Calculated properties

According to DFT-r2SCAN, a (001) film of ZrTi3Nb3 (about 15 Å thick (on the ordered crystal's own axes), with Hf for the outermost Zr) has a mean density of states in a window of roughly ±0.2 eV centred on E_F of 1.401 states/eV per atom.
According to SOGGA, CoGe2 (C2/m) has a mean density of states in a window of roughly ±0.2 eV centred on E_F of 0.491 states/eV per atom.
According to GAM, ordered Sn0.5Ge1.5C (P3m1) has a mean density of states in a window of roughly ±0.2 eV centred on E_F of 0.112 states/eV per atom.
According to DFT-HSE06, a (10-10) film of Y2RhGa3 (about 14 Å thick (on the ordered crystal's own axes), with In for the outermost Ga) has a mean density of states in a window of roughly ±0.2 eV centred on E_F of 0.335 states/eV per atom.
At the vdW-DF-cx level, the (10-10) surface plane of Ni3Sr2 (P-3m1) (10.5 Å thick film) shows a mean density of states in a window of roughly ±0.2 eV centred on E_F of 1.225 states/eV per atom.
At the DFT-r2SCAN level, the (100) surface of Ti6O (Cmmm) (8.8 Å film) shows a mean density of states in a window of roughly ±0.2 eV centred on E_F of 1.202 states/eV per atom.
According to DFT-HSE06, a (10-10)-oriented film of MnSn2Y6 (slab thickness of about 14 Å, indexed in the ordered cell, Sn atoms nearest the surface replaced with Ge) has a mean density of states in a window of roughly ±0.2 eV centred on E_F of 0.415 states/eV per atom, a spin polarization P close to the Fermi level of -60.02 % and a largest on-site spin moment of 4.114 μ_B.
At the DFT-PBEsol level, the (100) surface plane of C2TaZr (P4/nmm) (6.4 Å thick film) (remark: doubtful) shows a mean density of states in a window of roughly ±0.2 eV centred on E_F of 0.495 states/eV per atom.
At the WC level, the (110) surface plane of Pt3RhV2 (Pmm2) (8.7 Å thick film) shows a mean density of states in a window of roughly ±0.2 eV centred on E_F of 1.092 states/eV per atom.
According to r²SCAN+SOC, the (10-10) surface of La3CSb (P63/mmc) (12.1 Å film) has a mean density of states in a window of roughly ±0.2 eV centred on E_F of 1.080 states/eV per atom.
According to DFT-PBEsol, the (110) surface plane of Fe4RuTi5 (P4/mmm) (8.3 Å thick film) has a mean density of states in a window of roughly ±0.2 eV centred on E_F of 0.855 states/eV per atom.
At the SOGGA level, the (110) surface plane of Ni5Pd4 (I4/mmm) (11.0 Å thick film) shows a mean density of states in a window of roughly ±0.2 eV centred on E_F of 1.556 states/eV per atom, a spin polarization P close to the Fermi level of -76.94 % and a largest on-site spin moment of 0.839 μ_B.